## Mo2SSe3 (space group P3m1), As substituting for Se (site 1 of 3), 1 in 12
PBE+D3(BJ) results
substitutional energy: 1.49 eV

## ordered Ta₀.₅Nb₀.₅SeTe (space group P-6m2), As atom occupying a Se lattice site, 1 out of 8
DFT-PBE results
remark: doubtful: it includes the strain energy of another functional's geometry
substitutional energy: 1.19 eV

## PdNi (space group P-6m2), Co atom occupying a Ni lattice site, 1 out of 18
PET-OMat-S (machine-learned potential) results
substitutional energy: -0.02 eV

## monoclinic gallium sesquioxide, F atom occupying an O lattice site (site 3 of 3), 1 out of 18
DFT-PBEsol results
substitutional energy: 0.79 eV

## Zr₂Rh₄AlPb (space group R-3m), Ta atom occupying a Zr lattice site, 1 out of 8
DFT (r2SCAN) results
substitutional energy: 1.02 eV

## ScSbSeTe₂ (space group R3m), P atom occupying a Te lattice site (next to 3 Sc), 1 out of 14
PBE+D3(BJ) results
substitutional energy: 1.29 eV

## Cd₃Zn₃S₄Se₂ (space group P3m1), Cl atom occupying a S lattice site (site 1 of 4), 1 out of 12
PET-OMat-S (machine-learned potential) results
substitutional energy: 0.18 eV

## ScInAl₂O₆ (space group R3), Sn atom occupying an Al lattice site (site 1 of 2), 1 out of 8
MACE-MPA-0 (machine-learned potential) results
substitutional energy: 4.56 eV

## CdAl2S4 (space group I41/amd), In substituting for Al, 1 in 8
DFT-PBEsol results
substitutional energy: 1.44 eV

## zirconium(IV) telluride (ZrTe₂) (space group P-3m1), I atom occupying a Te lattice site, biaxial ε∥ = -0.75% on (0001), doping level 1/18
PET-MAD-S 1.6 (machine-learned potential) results
remark: doubtful: it includes the strain energy of another functional's geometry
substitutional energy: -0.45 eV

## AlCu (space group R-3m), Sn atom occupying an Al lattice site, 1 out of 16
DFT (LDA) results
remark: doubtful: it includes the strain energy of another functional's geometry
substitutional energy: 1.14 eV

## ZrPdSn (space group F-43m), In atom occupying a Sn lattice site, 1 out of 8
DFT (r2SCAN) results
substitutional energy: 0.94 eV

## ThCr₂Si₂ (space group I4/mmm), Zr atom occupying a Th lattice site, 1 out of 5
optB88-vdW results
remark: doubtful: it includes the strain energy of another functional's geometry
substitutional energy: 0.67 eV

## CsFeS₂ (space group Imm2), N atom occupying a S lattice site (6-fold site), 1 out of 16
DFT (r2SCAN) results
substitutional energy: 2.52 eV

## ordered Cd₀.₅Hg₀.₅Te (space group P3m1), Ga atom occupying a Hg lattice site, 1 out of 9
DFT (LDA) results
remark: doubtful
substitutional energy: 0.22 eV

## ordered AlP₀.₅As₀.₅ (space group P-4m2), Ge atom occupying a P lattice site, 1 out of 8
LAK results
remark: doubtful: it includes the strain energy of another functional's geometry
substitutional energy: 2.74 eV

## Ge₂Si (space group I-4m2), Bi atom occupying a Ge lattice site (next to 4 Ge), 1 out of 20
DFT-PBEsol results
substitutional energy: 1.29 eV

## Si₂GeN₄ (space group P1), Ga atom occupying a Ge lattice site (site 2 of 4), 1 out of 4
DFT (r2SCAN) results
remark: doubtful: it includes the strain energy of another functional's geometry
substitutional energy: 1.31 eV

## Bi₂InSbTe₆, S atom occupying a Te lattice site (site 2 of 6) in a sheet, 1 out of 12
DFT-PBE results
remark: doubtful: it includes the strain energy of another functional's geometry
substitutional energy: -0.02 eV

## ordered In₀.₅Ga₀.₂₅Al₀.₂₅As₀.₅P₀.₅ (space group P1), Zn atom occupying an In lattice site (site 1 of 4), 1 out of 8
DFT-PBEsol results
substitutional energy: 0.30 eV

## Ba₂ZrRuO₆ (space group P4/mmm), Cs atom occupying a Ba lattice site, 1 out of 8
DFT-PBEsol results
remark: doubtful
substitutional energy: 3.72 eV

## elemental rhodium (Rh), Cu substitutional, 1 out of 27
DFT-PBEsol results
substitutional energy: 0.53 eV

## ordered Ga₀.₂₅Al₀.₇₅P₀.₅As₀.₅ (space group Pm), Pb atom occupying a Ga lattice site, 1 out of 4
DFT (LDA) results
remark: doubtful: it includes the strain energy of another functional's geometry
substitutional energy: 1.67 eV

## ordered Sn₀.₂₅Si₁.₂₅Ge₀.₅C (space group P3m1), As atom occupying a C lattice site (site 4 of 4), 1 out of 12
DFT (LDA) results
remark: doubtful: it includes the strain energy of another functional's geometry
substitutional energy: 0.24 eV

## ordered Hf₀.₅Zr₀.₅Br₄ (space group P2), Se atom occupying a Br lattice site (site 2 of 4), 1 out of 32
PET-OMat-S+D3(BJ) (machine-learned potential) results
substitutional energy: 2.55 eV

## Au₂CdHfSn₂ (space group R3m), P atom occupying a Sn lattice site (10-fold site), 1 out of 8
PET-OMAD-S (machine-learned potential) results
substitutional energy: 0.75 eV

## Ge₂SiN₄ (space group Pm), O atom occupying a N lattice site (site 1 of 8), 1 out of 16
PBEsol+D3(BJ) results
remark: doubtful: it includes the strain energy of another functional's geometry
substitutional energy: -0.32 eV

## ordered W₀.₂₅Mo₀.₇₅N (space group Cm), Sn atom occupying a W lattice site (site 1 of 2), 1 out of 4
PW91 results
remark: doubtful: it includes the strain energy of another functional's geometry
substitutional energy: 4.13 eV

## ordered W₀.₅Mo₀.₅Te₂ (space group P-6m2), I atom occupying a Te lattice site (next to 3 W), biaxial ε∥ = +1% on (0001), doping level 1/16
rev-vdW-DF2 results
substitutional energy: 0.56 eV

## 4H-cadmium diiodide, S atom occupying an I lattice site (site 1 of 2), 1 out of 16
PBE+D3 results
remark: doubtful: it includes the strain energy of another functional's geometry
substitutional energy: 1.95 eV

## Sr₂TiNbO₆ (space group P4/mmm), Pb atom occupying a Ti lattice site, 1 out of 4
DFT (r2SCAN) results
remark: doubtful: the cell's symmetry or starting geometry may have kept it from a lower structure
substitutional energy: 8.63 eV

## CaAu₂Cd (space group Fm-3m), Li atom occupying an Au lattice site, 1 out of 16
DFT (r2SCAN) results
substitutional energy: 0.35 eV